BEEF-vdW on rev-vdW-DF2 geometries gives an ordered monolayer of the thiol C11H24S (R-SH → RS* + H*, R = undecyl, H* on a surface anion) on bare rutile TiO2(110) (2.61 molecules per nm², 1 per cell) (remark: not checked against measurements; sensitive to the slab's thickness) a reaction energy per molecule (from the uncoated surface and the gas, negative if favourable) of -1.09 eV.

PBE0-D3(BJ)//ωB97X-D3(BJ) gives the gas-phase dissociation Ta(CH2SiMe3)Cl4 → Ta(CH2SiMe3)Cl3 + Cl (remark: not checked against measurements) a bond dissociation energy at 0 K of 3.92 eV.

rev-vdW-DF2 gives the reaction AlH3(N(CH3)3)* → AlH2(N(CH3)3)* + H* on Ir(111) precovered with 3.1 acac per nm² (1.61 nm² cell, acac: acetylacetonate) (remark: this method missed its lab check on clean surfaces' barriers; the layer has a lower arrangement that the search missed; the layer rearranges into a higher form than its reference, and a lower one may exist; the search may have missed a lower arrangement of the layer; any barrier to entering the layer is left out) an energy of the transition state relative to the gas-phase reactant of -3.25 eV.

rev-vdW-DF2 gives N2O(a) → N2(a) + O(a) on the Ru(0001) surface with a preadsorbed chlorine density of 5.9 atoms/nm² (1.02 nm² cell) (remark: the saddle is mainly another motion than the bond's breaking) a N-O distance in the transition state (breaking bond) of 1.24 Å, a magnitude of the transition state's imaginary frequency (rigid slab) of 149 cm-1, a net Bader charge on the adsorbate in the transition state of -0.43 e and a zero-point correction to the forward barrier of -0.05 eV.

r²SCAN predicts that interstitial O in cubic Y2O3 (space group Ia-3) (net spin 1 μB at charge -1 and 0 μB at charge -2) (remark: one charge is never the lowest (negative U)) has a mass-weighted displacement ΔQ between the charge states (-1/-2) of 2.91 amu^½ Å and a largest displacement of an atom between the charge states (-1/-2) of 0.16 Å.

LAK on r2SCAN geometries gives an O atom (bonded to 1 In and 3 Zn; 2.37 Å from the defect) at an O vacancy with one H 2.1 Å away (charge -1; as H on metal; the missing O was bonded to 2 In and 2 Zn; the metals nearest to the vacant site are In at 1.4 Å, Zn at 2.2 Å, Zn at 2.6 Å, Zn at 2.7 Å and In at 2.7 Å) in amorphous In-Ga-Zn oxide (In:Ga:Zn = 5:1:6) (remark: such values missed their lab check; a learned potential made the glass; the structure isn't a minimum in HSE06; it may ionize in a larger cell; metals trap two of the electrons, and in HSE06 such forms are almost never as stable as charge +1; the sign means little, as η is near 1) a quadrupole coupling C_Q of ¹⁷O of 3.19 MHz.

dielectric-dependent r2SCAN hybrid on r2SCAN geometries predicts that Sc on Al's site at the threading mixed (a+c) dislocation in AlN (space group P63mc) (Burgers vector 1/3⟨11-23⟩, line along [0001], glide plane (1-100), lowest core structure found, one defect per 10.0 Å of line) (remark: the same calculation in r2SCAN missed its lab check in Si; may not be converged with the cell's size) has a binding energy to the dislocation (positive if they attract, charge 0) of 1.56 eV.

LAK on r2SCAN geometries gives an O atom (bonded to 2 Ga and 2 Zn; 3.44 Å from the defect) at an O vacancy (charge +2; the missing O was bonded to 1 Ga and 3 Zn; nearest metals Ga at 2.1 Å, Zn at 2.7 Å, Zn at 2.8 Å, Zn at 2.9 Å and Ga at 3.2 Å) in amorphous Ga-Zn oxide (Ga:Zn = 1:1) (remark: such values missed their lab check; a learned potential made the glass; includes a lasting rearrangement of the glass) a quadrupole coupling C_Q of ¹⁷O of -1.09 MHz.

ωB97X-D3(BJ) predicts that the gas-phase protolysis SnCl2I2 + HI → SnClI3 + HCl has an activation entropy at 298 K and 1 bar (from separated reactants, singlet path) of -151.2 J/(mol K) and a zero-point contribution to the activation enthalpy (from separated reactants, singlet path) of -2.6 kJ/mol.

PBE0-D3(BJ)/SMD//B3LYP-D4 gives neutral aqueous hydrolysis of Ti(OH)F2–OTi(OH)3 (a cluster mimicking TiO2) at the Ti–O bond (3 further explicit waters, in pure water, hydrolysis) (remark: this method missed its lab check; the change with temperature is unreliable; the metal has fewer neighbors than in many solids, so may react far more easily than its film; the metal may hold too few waters; ωB97M-V's barriers on metals are below measured ones; forms with a further bridge, which can be much lower, were left out) a log10 of the Eyring rate per bond in s⁻¹ (80 °C, in pure water) of 7.5 and a log10 of the Eyring rate per bond in s⁻¹ (160 °C, in pure water) of 6.7.

r²SCAN predicts that K migration by the vacancy mechanism in Ta (space group Im-3m) (on Ta's site, paired with a vacancy of Ta) (remark: not checked against measurements) has a migration barrier (in all three dimensions) of 1.49 eV and a top of the highest hop in which the guest moves (above the lowest guest-vacancy pair) of 1.49 eV.

PBEsol ΔSCF on r2SCAN+rVV10 geometries gives a C atom (in C3H9Si; bonded to 3 H and Si; one of 3 alike) of reacted SiMe3Cl (split into C3H9Si (on O) and Cl (on Al)) on hydroxylated α-Al2O3(0001) surface with 5.1 terminal and 5.1 bridging OH groups per nm² (coverage 0.73 per nm²) (remark: its lab check passed, but had no case like this; other products may be lower) a core-level C 1s binding energy (from the vacuum level of the adsorbate-free surface, calibrated to one measured line) of 290.41 eV.

r2SCAN+rVV10 gives ZrO2 in the tetragonal P42/nmc phase with 6.25% aluminum and 6.25% tantalum substitution on the cation sublattice (clamped to the polar phase's (001) plane at 0% biaxial strain, in its own lowest orientation, one quasi-random Zr28Al2Ta2O64 cell) a mean bond length of Al of 1.808 Å.

r²SCAN predicts that magnesium at the germanium position in quartz-type GeO2 (net spin 0 μB at charge 0 and 1 μB at charge -1, in a metastable form at charge 0) (remark: it has rearranged away from the named sites; a lower electronic state was found; such values missed their lab check) has a relaxation energy (charge 0, from the geometry of charge -1) of 0.89 eV.

r²SCAN gives an O atom (bonded to 2 Ga and 1 Zn; 3.39 Å from the defect) at interstitial H (charge -1; as a hydroxyl; nearest metals Ga at 2.4 Å, Zn at 2.4 Å, Zn at 2.5 Å, Ga at 3.0 Å and Ga at 3.4 Å) in a-Ga-Zn-O (cation ratio Ga:Zn = 2:1) (remark: such values missed their lab check; a learned potential made the glass; metals trap two of the electrons; includes a lasting rearrangement of the glass) a quadrupole coupling C_Q of ¹⁷O of 5.23 MHz and a field-gradient asymmetry η of 0.27.

harmonic transition-state theory on optB88-vdW//rev-vdW-DF2 predicts that SiH2I2* dissociation to SiHI2* and H* on Mo/Si-terminated t-MoSi2(110) (remark: the same calculation in rev-vdW-DF2 missed its lab check on barriers; it probably has a faster way to split) has a log10 of the forward rate constant in s⁻¹ (200 °C) of 7.8, a log10 of the forward rate constant in s⁻¹ (300 °C) of 8.7, a log10 of the forward rate constant in s⁻¹ (400 °C) of 9.3, a log10 of the backward rate constant in s⁻¹ (300 °C, per site at unit coverages) of 7.7 and a log10 of the reaction probability per collision from the gas (300 °C) of 0.0.

G0W0@ωB97X-D3(BJ)//ωB97X-D3(BJ) gives gaseous TeF5 (name: tellurium pentafluoride) (remark: not checked against measurements) a binding energy of occupied level 13 (counted from the highest, with levels of like energy grouped) of 37.8 eV and a binding energy of occupied level 14 (counted from the highest, with levels of like energy grouped) of 39.2 eV.

ωB97M-V//ωB97X-D3(BJ) predicts that the reactant complex of the gas-phase insertion HfI4 + SiF2 → Hf(SiF2I)I3 (singlet) (remark: not checked against measurements) has an enthalpy at 298 K relative to the separated reactants of -32.2 kJ/mol.

PBE0-D4//rev-vdW-DF2 predicts that solid Lu(C2H12B2N)3(thf) (C2H12B2N has SMILES [BH3-][N+]([BH3-])(C)C) (molecular crystal, space group P21/c, 4 formula units per primitive cell) (remark: the same calculation in rev-vdW-DF2 missed its lab check on differences between like compounds; melting and decomposition are ignored; this method overstates metal-organics' vapor pressures, on average over tenfold) has a log10 of the vapor pressure in Pa (25 °C) of -3.9, a log10 of the vapor pressure in Pa (200 °C) of 4.0, a log10 of the vapor pressure in Pa (250 °C) of 5.3, a log10 of the vapor pressure in Pa (300 °C) of 6.4 and a sublimation temperature at a vapor pressure of 1 Torr of 414 K.

transition-state theory on RPBE//r2SCAN+rVV10 gives the etch step *GaCl2 + HCl(g) → *GaCl2-Cl + H (on 1 P), where Cl is shared with Ga (HCl splitting its H-Cl bond; once the site has reacted with 2 HCl) on adsorbate-free GaP(110) (1.25 nm² cell) (remark: not checked against measurements) a log10 of the rate of crossing the barrier in s⁻¹ (from the gas at 1 Torr, per free site, 25 °C) of -1.5, a log10 of the rate of crossing the barrier in s⁻¹ (from the gas at 1 Torr, per free site, 250 °C) of 0.2, a log10 of the rate of crossing the barrier in s⁻¹ (from the gas at 1 Torr, per free site, 600 °C) of 1.3, a log10 of the rate constant of crossing the barrier in s⁻¹ (from an intermediate, 25 °C) of -6.2, a log10 of the rate constant of crossing the barrier in s⁻¹ (from an intermediate, 250 °C) of 2.0 and a log10 of the rate constant of crossing the barrier in s⁻¹ (from an intermediate, 600 °C) of 6.3.

r2SCAN+rVV10 gives a polar Pca2_1 ZrO2(001) slab between the (110) faces of two tungsten electrodes shorted together (8 cation planes thick, bcc W strained to fit the film, abrupt single-domain model, polarization counted from cubic fluorite, with 1/2 O removed and 1/2 F added for each outermost cation at its top interface, polarized away from the top interface) (remark: not checked against measurements) an out-of-plane electric field in the film (negative if it opposes the polarization) of 2.9 MV/cm.

r2SCAN with semicore states gives the 90 O atoms in amorphous multicomponent oxide with In, Ga and Zn cations in a mole ratio of 2:1:3 (defect-free, quenched sample 7) (remark: such values missed their lab check; a learned potential made the glass) a mean size of the quadrupole coupling C_Q of ¹⁷O (over all) of 3.20 MHz, a mean size of the quadrupole coupling C_Q of ¹⁷O (over the 34 bonded to 3 metals) of 4.52 MHz and a mean size of the quadrupole coupling C_Q of ¹⁷O (over the 54 bonded to 4 metals) of 2.45 MHz.

optB88-vdW on rev-vdW-DF2 geometries predicts that an ordered monolayer of the phosphonic acid C8H19O3P (R-PO(OH)2 → RPO3* + H2, R = octyl) on bare RuAl(110) (3.19 molecules per nm², 2 per cell) (remark: this kind of calculation missed its lab check; r2SCAN+rVV10's magnetism here may be an artefact; such changes were mostly too negative; noisy by about 0.05 eV; the molecules pull a cation off the surface, and may etch it) has a change in work function on coating of -1.16 eV.

DD-r2SCAN predicts that C on Si's site next to interstitial H in alpha-quartz SiO2 (space group P3221) (net spin 1 μB at charge 0 and 0 μB at charge -1, in a metastable form at charge 0) (remark: one charge is never the lowest (negative U); the carrier moves to other atoms on the way, and a lower barrier may exist; such barriers missed their lab check, and real ones can be far lower) has a Marcus capture barrier (hole capture at charge -1) of 1.07 eV.

CCSD(T)//ωB97X-D3(BJ) gives the gas-phase dissociative electron attachment e⁻ + Al(CH2Ph)Cl2 → AlCl2⁻ + CH2Ph (remark: not checked against measurements) a thermochemical threshold energy at 0 K of 0.72 eV.

LAK on r2SCAN geometries predicts that an In atom (bonded to 5 O; 3.60 Å from the defect) at an O vacancy holding two H (charge +2; as one H on metal and a hydroxyl; the missing O was bonded to 1 In and 2 Ga; nearest metals Ga at 1.9 Å, Ga at 2.2 Å, In at 2.8 Å, In at 3.4 Å and In at 3.5 Å) in amorphous multicomponent oxide with In, Ga and Zn cations in a mole ratio of 3:1:1 (remark: such values missed their lab check, which had only other elements; a learned potential made the glass) has a quadrupole coupling C_Q of ¹¹⁵In of 57 MHz.

rev-vdW-DF2 gives adsorbed CCHCHCHC on the Al-terminated ZrAl3(110) slab in the D0₂₃ structure a net Bader charge on the adsorbate of -3.35 e, a work function change on adsorption (one adsorbate per 1.47 nm²) of -0.14 eV and a highest harmonic wavenumber of the adsorbate of 3062 cm-1.

r2SCAN with semicore states gives an In atom (bonded to 6 O at 2.09 to 2.28 Å) in a-In-Ga-O (cation ratio In:Ga = 2:1) (defect-free, quenched sample 6) (remark: such values missed their lab check, which had only other elements; a learned potential made the glass) a quadrupole coupling C_Q of ¹¹⁵In of -100 MHz.

r2SCAN ΔSCF predicts that an iridium interstitial in GaAs (charge -1, atom: As with 3 Ga at 2.43 Å, 2.2 Å from the defect) (remark: such values missed their lab check; one k-point can split like atoms by about 0.3 eV) has a core-level As 3d binding-energy shift (relative to the perfect crystal) of -0.77 eV, an initial-state part of the As 3d shift (relative to the perfect crystal) of -0.76 eV and a final-state (screening) part of the As 3d shift (relative to the perfect crystal) of -0.01 eV.

r2SCAN+rVV10 predicts that rearranged bare monoclinic ZrO2(001) after adsorption of 2.8 HCl/nm² (1.07 nm² cell) (remark: a rebuilt layer, which a real surface needn't reach) has a shift of the vacuum level from the unmodified surface (against the potential deep in the slab) of 0.03 eV.

HSE predicts that a defect pair of scandium at the hafnium position and aluminum at the hafnium position in m-HfO2 (charge -1, spin 1/2, about C1 symmetry) (remark: this charge is never the stable one) has a net spin on all the Al atoms of -0.01 electrons, a net spin on all the Hf atoms of -0.02 electrons, a net spin on all the O atoms of 1.02 electrons and a net spin on all the Sc atoms of 0.01 electrons.

optB88-vdW//rev-vdW-DF2 predicts that the reaction HCl* → Cl* + H* on Ru/Si-terminated CsCl-type RuSi(110) precovered with 6.2 P per nm² (0.97 nm² cell) (remark: not checked against measurements; the surface itself rearranges) has a reaction energy (each species adsorbed separately) of -0.58 eV.